First-principles data

DFT (r2SCAN) predicts that MgRu2Sb [Fm-3m] has a mean Mg Bader volume of 4.9 Å^3, a mean Ru Bader volume of 19.3 Å^3 and a mean Sb Bader volume of 17.6 Å^3.